crystal	symmetry	system	functional	remark	result
As2 P1 Sb1	Pm	-	r2SCAN+rVV10	-	rms atomic displacement of antimony per Cartesian direction at 0 K 0.042 Å; rms atomic displacement of arsenic per Cartesian direction at 0 K 0.047 Å; rms atomic displacement of phosphorus per Cartesian direction at 0 K 0.054 Å
zinc orthostannate (101) [spinel (111)]/ilmenite-type calcium stannate (01-12) interface	-	-	r2SCAN+rVV10	-	interface dipole 1.03 eV
Mn5 Nb4 W1	P4/mmm	-	r2SCAN meta-GGA	-	hull distance 128 meV per atom
As1 Ba4 Bi1 O1	I4mm	-	HSE06 + spin-orbit coupling	-	Seebeck coefficient along a at zero doping and T = 300 K 16 uV/K; Seebeck coefficient along a at zero doping and T = 600 K -5 uV/K; undoped c-axis Seebeck coefficient at room temperature -383 uV/K
Al0.6875In0.3125N/Ga0.75Al0.25N interface, pseudomorphic on GaN(0001)	-	-	HSE06 + spin-orbit coupling	this method failed a lab check: barrier for holes	valence band discontinuity ΔE_v (positive if higher in Al0.6875In0.3125N) -0.006 eV
Fe14 Si1 Zn1	P4/mmm	-	r2SCAN + spin-orbit coupling	-	orbital moment μ_L of Zn for spins parallel to the c axis -0.002 μ_B; orbital moment μ_L of Si for spins parallel to the c axis -0.002 μ_B; orbital moment per Zn atom (M ∥ a) -0.002 μ_B; orbital moment per Si atom (M ∥ a) -0.002 μ_B
tetragonal scheelite BiVO4	-	lead dopant on a bismuth site (Pb_Bi), in the growth that favours it most	r2SCAN with HSE06 band edges	-	ΔH_f (E_F = E_VBM + E_g/2) 0.29 eV
Fe14 Ir1 Ni1	Cmmm	193Ir Mössbauer resonance	r2SCAN meta-GGA	-	quadrupole splitting ΔE_Q of Ir 2.12 mm/s; V_zz at the Ir nucleus 13.6 ×10²¹ V/m²; asymmetry parameter of the electric field gradient at Ir 0.22
2H-AgCoO2	P63/mmc	-	GW (G0W0@r2SCAN)	-	theoretical bandgap 1.70 eV
Br6 Ge1 Rb1 V1	P312	-	r2SCAN + spin-orbit coupling	-	orbital moment μ_L of Br for spins parallel to the c axis 0.007 μ_B
Au1 Ba2 Cu1	Pmc21	-	r2SCAN meta-GGA	-	V_zz at the Au nucleus 19.2 ×10²¹ V/m²; asymmetry parameter of the electric field gradient at Au 0.72
lead iodide/zirconium nitride bromide bilayer	-	-	r2SCAN+rVV10 with HSE06 band edges	-	conduction band discontinuity ΔE_c (positive if higher in PbI2) 0.106 eV